At the r²SCAN level, the (100) surface of Mg4RhNi (space group I422) (9.3 Å film) (remark: doubtful) shows a density of states within about 0.2 eV of the Fermi level of 0.437 states/eV per atom.
At the SCAN+rVV10 level, a neutral Cd monovacancy (site 1 of 3) in CdSe (space group R3m) (42-atom cell, Cd-rich) (remark: doubtful: it includes the strain energy of another functional's geometry) shows a formation energy of 3.7 eV.